DFT results

At the LAK on r2SCAN geometries level, a Zn atom (bonded to 4 O; 3.66 Å from the defect) at an O vacancy (charge +2; the missing O was bonded to 3 In; nearest metals In at 2.1 Å, In at 2.6 Å, In at 3.4 Å, In at 3.5 Å and In at 3.5 Å) in amorphous In-Zn-O with In:Zn = 2:1 (remark: such values missed their lab check; a learned potential made the glass) shows a QCC C_Q for Zn-67 of -20.8 MHz.

According to LAK on r2SCAN geometries, a Zn atom (bonded to 5 O; to 6 O without the defect; 3.11 Å from the defect) at interstitial H (charge -1; as a hydroxyl; nearest metals Zn at 2.5 Å, Ga at 2.9 Å, In at 2.9 Å, Ga at 2.9 Å and In at 3.0 Å) in In-Ga-Zn oxide (amorphous, 3:1:2 metal atomic ratio) (remark: such values missed their lab check; a learned potential made the glass; it may ionize in a larger cell; metals trap two of the electrons, and in HSE06 such forms are almost never as stable as charge +1) has a QCC C_Q for Zn-67 of 13.0 MHz.

At the LAK on r2SCAN geometries level, a Zn atom (bonded to 5 O; 3.33 Å from the defect) at interstitial H (charge -1; as H on metal; nearest metals Ga at 1.6 Å, Zn at 2.0 Å, In at 2.7 Å, Zn at 3.0 Å and Zn at 3.3 Å) in In-Ga-Zn oxide (amorphous, 4:2:3 metal atomic ratio) (remark: such values missed their lab check; a learned potential made the glass; usually not the lowest form at this charge) shows a QCC C_Q for Zn-67 of -22.8 MHz.

According to r²SCAN, a Zn atom (bonded to 4 O; 3.90 Å from the defect) at an O vacancy (charge 0; the missing O was bonded to 2 In and 2 Zn; nearest metals In at 1.8 Å, In at 2.2 Å, Zn at 2.4 Å, Zn at 3.0 Å and Zn at 3.4 Å) in In-Ga-Zn oxide (amorphous, 1:1:4 metal atomic ratio) (remark: such values missed their lab check; a learned potential made the glass; it may ionize in a larger cell) has a QCC C_Q for Zn-67 of 19.1 MHz and an electric field gradient asymmetry parameter of 0.76.